{"formula": "Si(001)-(2×1):H surface (termination intact outside the sites involved)", "case": "band of the rock of SiH3 bonded to Si (2 modes per cell) at the reacting site after the step Si2H6(g) → Si2H5* + H* (at the two atoms of one dimer (bare Si and bare Ge)), A_cell = 2.4 nm²", "xc": "rev-vdW-DF2", "remark": "the product may have lower forms", "intensity-weighted band center in the harmonic approximation [cm⁻¹]": 488}
{"formula": "a-HfO2 with an OH site density of 6.7 sites/nm²", "case": "reaction [C4H4N]* + HfCl4 → Cl* + [C4H4N]HfCl3 at a full inhibitor layer of pyrrole (bound by pyrrole + OH* → C4H4N* + H2O; 3.3 per nm²), slab cell with a surface area of 1.19 nm²", "xc": "HSE06-D3(BJ)//r2SCAN+rVV10", "remark": "not checked against measurements; in the adsorbed product the ligand only bridges to the surface; one patch of a glass that a learned potential made; other bonds change too", "reaction energy to the adsorbed products, relative to the separated reactants [eV]": -1.13}